hexagonal Ru (ruthenium) (P6_3/mmc, #194), freestanding 1.71-nm-thick (0001)-oriented thin film, 8 atomic planes, ordered array of 7.9 H adatoms per nm² on the upper surface, at 300 K, current flow in the [1-100] direction by PBEsol on rescaled r2SCAN geometries (remark: not checked against measurements) => ballistic conductance per unit width for a Fermi level shift of -0.2 eV 31.0 G₀/nm, ballistic conductance per unit width for a Fermi level shift of -0.1 eV 31.4 G₀/nm, ballistic conductance per unit width for a Fermi level shift of +0.1 eV 31.2 G₀/nm, ballistic conductance per unit width for a Fermi level shift of +0.2 eV 32.8 G₀/nm
cubic IrAl (Pm-3m, #221), freestanding 1.48-nm-thick (110)-oriented thin film, 7 atomic layers thick, [001] transport direction, T = 300 K by PBEsol on rescaled r2SCAN geometries (remark: not checked against measurements) => ballistic conductance per unit width for a Fermi level shift of -0.2 eV 12.5 G₀/nm, ballistic conductance per unit width for a Fermi level shift of -0.1 eV 11.9 G₀/nm, ballistic conductance per unit width for a Fermi level shift of +0.1 eV 10.7 G₀/nm, ballistic conductance per unit width for a Fermi level shift of +0.2 eV 9.49 G₀/nm
Al3Sc (Pm-3m), free-standing 0.94 nm thick (111) film, 4 atomic layers, 300 K, current along [1-21] by PBEsol on rescaled r2SCAN geometries (remark: not checked against measurements) => ballistic conductance per unit width for a Fermi level shift of -0.2 eV 4.79 G₀/nm, ballistic conductance per unit width for a Fermi level shift of -0.1 eV 5.55 G₀/nm, ballistic conductance per unit width for a Fermi level shift of +0.1 eV 5.36 G₀/nm, ballistic conductance per unit width for a Fermi level shift of +0.2 eV 4.72 G₀/nm
tetragonal CuAl2 (copper dialuminide) (I4/mcm, #140), freestanding 0.57-nm-thick (110)-oriented thin film, 5-layer slab, Al-terminated on both sides, outermost Al–Al interlayer spacing 1.35 Å before relaxation, ordered O adlayer on the top surface at 4.9 atoms/nm², transport along [001] at 300 K by RPBE on rescaled r2SCAN geometries (remark: not checked against measurements) => ballistic conductance per unit width for a Fermi level shift of -0.2 eV 2.31 G₀/nm, ballistic conductance per unit width for a Fermi level shift of -0.1 eV 2.61 G₀/nm, ballistic conductance per unit width for a Fermi level shift of +0.1 eV 4.03 G₀/nm, ballistic conductance per unit width for a Fermi level shift of +0.2 eV 4.83 G₀/nm
cubic Ag (silver) (Fm-3m, #225), freestanding 1.16-nm-thick (110)-oriented thin film, 8 atomic layers thick, [001] transport direction, T = 300 K by PBEsol on rescaled r2SCAN geometries (remark: not checked against measurements) => ballistic conductance per unit width for a Fermi level shift of -0.2 eV 11.4 G₀/nm, ballistic conductance per unit width for a Fermi level shift of -0.1 eV 11.5 G₀/nm, ballistic conductance per unit width for a Fermi level shift of +0.1 eV 11.5 G₀/nm, ballistic conductance per unit width for a Fermi level shift of +0.2 eV 11.7 G₀/nm
Mo (Im-3m), free-standing 0.63 nm thick (100) film, 4 atomic layers, with 10.1 Cl atoms/nm² adsorbed in an ordered layer on the top face, 300 K, current along [001] by PBEsol on rescaled r2SCAN geometries (remark: not checked against measurements; the adsorbed atoms are so close that they probably repel and overlap) => ballistic conductance per unit width for a Fermi level shift of -0.2 eV 8.35 G₀/nm, ballistic conductance per unit width for a Fermi level shift of -0.1 eV 6.58 G₀/nm, ballistic conductance per unit width for a Fermi level shift of +0.1 eV 6.30 G₀/nm, ballistic conductance per unit width for a Fermi level shift of +0.2 eV 7.18 G₀/nm
cubic W (tungsten) (Im-3m, #229), freestanding 1.75-nm-thick (100)-oriented thin film, 11 atomic layers thick, [011] transport direction, T = 300 K by PBEsol on rescaled r2SCAN geometries (remark: not checked against measurements) => ballistic conductance per unit width for a Fermi level shift of -0.2 eV 17.8 G₀/nm, ballistic conductance per unit width for a Fermi level shift of -0.1 eV 16.4 G₀/nm, ballistic conductance per unit width for a Fermi level shift of +0.1 eV 16.0 G₀/nm, ballistic conductance per unit width for a Fermi level shift of +0.2 eV 16.6 G₀/nm
orthorhombic PtSi (platinum silicide) (Pnma, #62), freestanding 0.72-nm-thick (010)-oriented thin film, 4 atomic layers thick, [001] transport direction, T = 300 K by RPBE on rescaled r2SCAN geometries (remark: not checked against measurements) => ballistic conductance per unit width for a Fermi level shift of -0.2 eV 3.35 G₀/nm, ballistic conductance per unit width for a Fermi level shift of -0.1 eV 3.49 G₀/nm, ballistic conductance per unit width for a Fermi level shift of +0.1 eV 3.53 G₀/nm, ballistic conductance per unit width for a Fermi level shift of +0.2 eV 3.35 G₀/nm
orthorhombic TiSi2 (titanium disilicide) (Fddd, #70), freestanding 1.07-nm-thick (001)-oriented thin film, axes chosen so that a < b < c, 5-atomic-layer slab, ordered oxygen overlayer on the upper surface, coverage 5.1 atoms nm⁻², 300 K, current in the [100] direction by RPBE on rescaled r2SCAN geometries (remark: not checked against measurements) => ballistic conductance per unit width for a Fermi level shift of -0.2 eV 5.95 G₀/nm, ballistic conductance per unit width for a Fermi level shift of -0.1 eV 6.27 G₀/nm, ballistic conductance per unit width for a Fermi level shift of +0.1 eV 7.13 G₀/nm, ballistic conductance per unit width for a Fermi level shift of +0.2 eV 7.88 G₀/nm
cubic Ta (tantalum) (Im-3m, #229), freestanding 0.7-nm-thick (110)-oriented thin film, 3 atomic planes, ordered array of 6.5 O adatoms per nm² on the upper surface, at 300 K, current flow in the [001] direction by PBEsol + non-self-consistent spin-orbit coupling on rescaled r2SCAN geometries (remark: not checked against measurements) => G_ball/W 9.76 G₀/nm, ballistic electrical conductance divided by cross-section area 1.09 ×10¹⁵ S/m², ballistic conductance per unit area normalised by its bulk value 0.583, conductivity ratio σ/σ_bulk assuming equal, constant relaxation times 0.401, ballistic conductance ratio G/G_clean (same crystallographic direction) 0.598
cubic Rh (rhodium) (Fm-3m, #225), freestanding 1.21-nm-thick (110)-oriented thin film, 9 atomic planes, ordered array of 9.8 O adatoms per nm² on the upper surface, at 300 K, current flow in the [1-10] direction by DFT (r2SCAN) (remark: not checked against measurements; magnetic here, unlike the bulk, perhaps spuriously; functionals differ widely on its moments; another spin state competes) => ballistic conductance per unit width for a Fermi level shift of -0.2 eV 23.4 G₀/nm, ballistic conductance per unit width for a Fermi level shift of -0.1 eV 23.9 G₀/nm, ballistic conductance per unit width for a Fermi level shift of +0.1 eV 23.4 G₀/nm, ballistic conductance per unit width for a Fermi level shift of +0.2 eV 22.6 G₀/nm
Cu (Fm-3m), free-standing 4.95 nm thick (111) film, 24 atomic layers, 300 K, current along [1-21] by PBEsol on rescaled r2SCAN geometries (remark: not checked against measurements) => ballistic conductance per unit width for a Fermi level shift of -0.2 eV 68.3 G₀/nm, ballistic conductance per unit width for a Fermi level shift of -0.1 eV 68.6 G₀/nm, ballistic conductance per unit width for a Fermi level shift of +0.1 eV 69.4 G₀/nm, ballistic conductance per unit width for a Fermi level shift of +0.2 eV 69.4 G₀/nm
cubic Ir (iridium) (Fm-3m, #225), freestanding 1.11-nm-thick (111)-oriented thin film, 5 atomic layers thick, [10-1] transport direction, T = 300 K by PBEsol + non-self-consistent spin-orbit coupling on rescaled r2SCAN geometries (remark: not checked against measurements) => G_ball/W 25.3 G₀/nm, ballistic electrical conductance divided by cross-section area 1.77 ×10¹⁵ S/m², ballistic conductance per unit area normalised by its bulk value 0.914, conductivity ratio σ/σ_bulk assuming equal, constant relaxation times 0.679
tetragonal NbAs (niobium arsenide) (I4_1md, #109), freestanding 1.18-nm-thick (001)-oriented thin film, non-symmetric slab, 8 layers of atoms, niobium-terminated upper face decorated with ordered chlorine adatoms (8.3 nm⁻²), at 300 K, current parallel to the less resistive <100> axis in the film plane by RPBE on rescaled r2SCAN geometries (remark: not checked against measurements) => ballistic conductance per unit width for a Fermi level shift of -0.2 eV 8.45 G₀/nm, ballistic conductance per unit width for a Fermi level shift of -0.1 eV 8.44 G₀/nm, ballistic conductance per unit width for a Fermi level shift of +0.1 eV 5.52 G₀/nm, ballistic conductance per unit width for a Fermi level shift of +0.2 eV 3.50 G₀/nm
tetragonal WSi2 (tungsten disilicide) (I4/mmm, #139), freestanding 1.17-nm-thick (001)-oriented thin film, atomic layers: 9, termination: Si on W (both faces), unrelaxed first interlayer spacing: 1.29 Å, temperature: 300 K, current direction: [110] by DFT (r2SCAN) (remark: not checked against measurements) => G_ball/W 4.88 G₀/nm, ballistic electrical conductance divided by cross-section area 0.323 ×10¹⁵ S/m², ballistic conductance per unit area normalised by its bulk value 2.46, conductivity ratio σ/σ_bulk assuming equal, constant relaxation times 1.67
cubic PtAl (P2_13, #198), freestanding 0.56-nm-thick (111)-oriented thin film, [10-1] transport at 300 K, 8 atomic planes, top and bottom surfaces differ, upper one terminated by Pt and cut 0.87 Å above the nearest underlying Al plane by PBEsol on rescaled r2SCAN geometries (remark: not checked against measurements) => ballistic conductance per unit width for a Fermi level shift of -0.2 eV 3.44 G₀/nm, ballistic conductance per unit width for a Fermi level shift of -0.1 eV 3.74 G₀/nm, ballistic conductance per unit width for a Fermi level shift of +0.1 eV 2.43 G₀/nm, ballistic conductance per unit width for a Fermi level shift of +0.2 eV 2.54 G₀/nm
hexagonal MoP (molybdenum phosphide) (P-6m2, #187), freestanding 1.11-nm-thick (0001)-oriented thin film, 7 atomic layers thick, Mo-terminated top and bottom, top side covered with 5.5 ordered N adatoms per nm², current in the [1-100] direction at 300 K by DFT (r2SCAN) (remark: not checked against measurements) => ballistic conductance per unit width for a Fermi level shift of -0.2 eV 7.84 G₀/nm, ballistic conductance per unit width for a Fermi level shift of -0.1 eV 7.10 G₀/nm, ballistic conductance per unit width for a Fermi level shift of +0.1 eV 6.71 G₀/nm, ballistic conductance per unit width for a Fermi level shift of +0.2 eV 5.71 G₀/nm
cubic RuAl (ruthenium aluminide) (Pm-3m, #221), freestanding 0.63-nm-thick (110)-oriented thin film, 3 atomic layers thick, [1-10] transport direction, T = 300 K by DFT (r2SCAN) (remark: not checked against measurements) => ballistic conductance per unit width for a Fermi level shift of -0.2 eV 7.05 G₀/nm, ballistic conductance per unit width for a Fermi level shift of -0.1 eV 6.74 G₀/nm, ballistic conductance per unit width for a Fermi level shift of +0.1 eV 7.27 G₀/nm, ballistic conductance per unit width for a Fermi level shift of +0.2 eV 6.94 G₀/nm
RhAl (Pm-3m), free-standing 1.05 nm thick (110) film, 5 atomic layers, with 8 N atoms/nm² adsorbed in an ordered layer on the top face, 300 K, current along [1-10] by RPBE on rescaled r2SCAN geometries (remark: not checked against measurements; functionals differ widely on its moments) => ballistic conductance per unit width for a Fermi level shift of -0.2 eV 6.84 G₀/nm, ballistic conductance per unit width for a Fermi level shift of -0.1 eV 6.39 G₀/nm, ballistic conductance per unit width for a Fermi level shift of +0.1 eV 4.80 G₀/nm, ballistic conductance per unit width for a Fermi level shift of +0.2 eV 4.02 G₀/nm
cubic RuSi (ruthenium monosilicide) (Pm-3m, #221), freestanding 0.62-nm-thick (110)-oriented thin film, 3 atomic layers thick, [1-10] transport direction, T = 300 K by PBEsol on rescaled r2SCAN geometries (remark: not checked against measurements) => ballistic conductance per unit width for a Fermi level shift of -0.2 eV 7.27 G₀/nm, ballistic conductance per unit width for a Fermi level shift of -0.1 eV 7.12 G₀/nm, ballistic conductance per unit width for a Fermi level shift of +0.1 eV 6.18 G₀/nm, ballistic conductance per unit width for a Fermi level shift of +0.2 eV 5.60 G₀/nm
orthorhombic NiSi (nickel monosilicide) (Pnma, #62), freestanding 0.77-nm-thick (100)-oriented thin film, atomic layers: 12, termination: Si on Ni (both surfaces), as-cut outer layer spacing: 0.87 Å, adsorbate: N (ordered, top surface), coverage: 5.4 atoms/nm², temperature: 300 K, current direction: [010] by PBEsol on rescaled r2SCAN geometries (remark: not checked against measurements; partly reconstructed from the ideal cut) => ballistic conductance per unit width for a Fermi level shift of -0.2 eV 5.66 G₀/nm, ballistic conductance per unit width for a Fermi level shift of -0.1 eV 5.24 G₀/nm, ballistic conductance per unit width for a Fermi level shift of +0.1 eV 7.50 G₀/nm, ballistic conductance per unit width for a Fermi level shift of +0.2 eV 7.08 G₀/nm
cubic NiAl (nickel monoaluminide) (Pm-3m, #221), freestanding 1.29-nm-thick (100)-oriented thin film, 9 atomic layers thick, Al-terminated top and bottom, top side covered with 6.1 ordered N adatoms per nm², current in the [011] direction at 300 K by RPBE on rescaled r2SCAN geometries (remark: not checked against measurements) => ballistic conductance per unit width for a Fermi level shift of -0.2 eV 14.1 G₀/nm, ballistic conductance per unit width for a Fermi level shift of -0.1 eV 14.0 G₀/nm, ballistic conductance per unit width for a Fermi level shift of +0.1 eV 15.0 G₀/nm, ballistic conductance per unit width for a Fermi level shift of +0.2 eV 14.8 G₀/nm
cubic Nb (niobium) (Im-3m, #229), freestanding 0.48-nm-thick (111)-oriented thin film, 5 atomic layers thick, [10-1] transport direction, T = 300 K by RPBE on rescaled r2SCAN geometries (remark: not checked against measurements) => ballistic conductance per unit width for a Fermi level shift of -0.2 eV 4.01 G₀/nm, ballistic conductance per unit width for a Fermi level shift of -0.1 eV 3.70 G₀/nm, ballistic conductance per unit width for a Fermi level shift of +0.1 eV 4.11 G₀/nm, ballistic conductance per unit width for a Fermi level shift of +0.2 eV 4.72 G₀/nm
hexagonal Os (osmium) (P6_3/mmc, #194), freestanding 0.65-nm-thick (0001)-oriented thin film, 3 atomic layers thick, [11-20] transport direction, T = 300 K by PBEsol + non-self-consistent spin-orbit coupling on rescaled r2SCAN geometries (remark: not checked against measurements) => G_ball/W 12.0 G₀/nm, ballistic electrical conductance divided by cross-section area 1.44 ×10¹⁵ S/m², ballistic conductance per unit area normalised by its bulk value 1.28, conductivity ratio σ/σ_bulk assuming equal, constant relaxation times 1.10